{"formula": "AsMgSbSn", "sg": "Cc", "xc": "MS-B86bl", "hole mass (harmonic mean over directions) [m_e]": 0.123}
{"formula": "GeHf2O8Si", "sg": "I-4m2", "case": "1 + 1 superlattice", "xc": "PBEsol", "hole mass (harmonic mean over directions) [m_e]": 2.703}
{"formula": "BrClH2O2Pb2", "sg": "P3m1", "xc": "SCAN", "hole mass (harmonic mean over directions) [m_e]": 1.748, "median energy of the optical transitions [eV]": 6.251}
{"formula": "wurtzite AlN", "xc": "LDA", "hole mass (harmonic mean over directions) [m_e]": 0.705}
{"formula": "Be4IrAl", "sg": "F-43m", "xc": "PBEsol", "hole mass (harmonic mean over directions) [m_e]": 0.290, "shear modulus (Hill average) [GPa]": 175.5, "Young's modulus (Hill average) [GPa]": 402.8, "elastic constant C11 [GPa]": 436.9, "elastic constant C12 [GPa]": 67.22, "elastic constant C44 [GPa]": 169.5}
{"formula": "Au2LaO4Y", "sg": "P-6m2", "case": "2 + 2 superlattice", "xc": "PBEsol", "remark": "doubtful", "hole mass (harmonic mean over directions) [m_e]": 1.374}
{"formula": "AsB4P2Sb", "sg": "Pm", "case": "1 + 1 superlattice", "xc": "PBEsol", "remark": "doubtful: the gap is so narrow that the bands may be inverted", "hole mass (harmonic mean over directions) [m_e]": 0.335}
{"formula": "SnPbBi2O4Cl2", "sg": "Amm2", "xc": "LAK", "hole mass (harmonic mean over directions) [m_e]": 2.068}